| Compound | Case | Theory | Remark | Result |
|---|---|---|---|---|
| reaction (CH3)2NNH2* → N(CH3)2* + NH2* on Ru(0001) precovered with 1.9 (Cp) per nm² | 1.59 nm² cell | optB88-vdW//rev-vdW-DF2 | the same calculation in rev-vdW-DF2 missed its lab check on clean surfaces' barriers; any barrier to entering the layer is left out | transition-state level on the energy profile, with the gas-phase reactant as zero -0.99 eV |
| transfer of one oxygen atom from HCOOH* to the surface, leaving CHOH*, on Ir(111) initially covered with 1.9 EtCp groups/nm² | 1.61 nm² cell | r²SCAN+rVV10//rev-vdW-DF2 | the same calculation in rev-vdW-DF2 missed its lab check on clean surfaces' barriers; any barrier to entering the layer is left out | transition-state level on the energy profile, with the gas-phase reactant as zero -0.04 eV |
| MoO2Cl2* → MoOCl2* + O* on Mo(110) precovered with 14.3 Al/nm² | 1.12 nm² cell | optB88-vdW//rev-vdW-DF2 | the same calculation in rev-vdW-DF2 missed its lab check on clean surfaces' barriers | transition-state level on the energy profile, with the gas-phase reactant as zero -3.24 eV; ΔΔE_TS (covered − clean, each vs. gas phase) 1.47 eV |